Calculated properties

1. Be₂CdHgTe₄ (beryllium cadmium mercury telluride) [I4̄]: PBEsol (remark: doubtful) effective mass of electrons 0.15 mₑ
2. ZnSiN2 [P3m1]: PBEsol effective mass of electrons 0.24 mₑ
3. Li₂InGaSe₄ (lithium indium gallium selenide) [I4̄]: PBEsol effective mass of electrons 0.22 mₑ
4. BaY2O4 [Fd-3m]: r2SCAN effective mass of electrons 0.47 mₑ
5. Na4LiInO4 [C2]: GAM effective mass of electrons 0.36 mₑ
6. K₂HgBr₂Cl₂ [C2/m]: PBEsol effective mass of electrons 0.38 mₑ
7. Sc₃AlO₆ (scandium aluminum oxide) [P3̄m1]: r2SCAN effective mass of electrons 0.77 mₑ
8. K3AuC4N4 [R3c]: r2SCAN effective mass of electrons 4.08 mₑ
9. Pb₅SSe₂Te₂ [R3m]: r2SCAN (remark: doubtful) effective mass of electrons 0.18 mₑ
10. Sn2TiS6 [C2/m]: HSE06 effective mass of electrons 0.68 mₑ
11. Ba4S3Se [Pm-3m]: WC effective mass of electrons 0.43 mₑ
12. Hf₃Se₂S₃Te [P1]: rVV10 (remark: doubtful) effective mass of electrons 0.52 mₑ
13. Y2Se2Te [Immm]: GAM effective mass of electrons 0.44 mₑ
14. BaGaAlS4 [P4/nbm]: rev-vdW-DF2 effective mass of electrons 0.38 mₑ
15. InTlAl₃Sb₅ (indium thallium aluminum antimonide) [Imm2]: PBEsol (remark: doubtful: the gap is so narrow that the bands may be inverted) effective mass of electrons 0.02 mₑ
16. Ca2LaNbO6 [I4/m]: vdW-DF effective mass of electrons 0.95 mₑ
17. TiSiC₂ [P6₃mc]: r2SCAN effective mass of electrons 0.41 mₑ
18. Na₂LiRhH₆ (sodium lithium rhodium hydride) [P3̄m1]: PBEsol effective mass of electrons 0.56 mₑ
19. CaOF [C2/m]: PBEsol effective mass of electrons 1.35 mₑ
20. SrMgS₂O₈ [P3̄m1]: r2SCAN effective mass of electrons 0.53 mₑ
21. CaMg₅As₄ (calcium magnesium arsenide) [P3̄m1]: r2SCAN-L effective mass of electrons 0.39 mₑ
22. NaRa₂O₆Cl [Fm3̄m]: r2SCAN effective mass of electrons 0.48 mₑ
23. GaAl₂AsP₂ [Cm]: MGGAC (remark: doubtful) effective mass of electrons 0.34 mₑ
24. Na2LiAlI4 [I4/mmm]: PBEsol effective mass of electrons 0.19 mₑ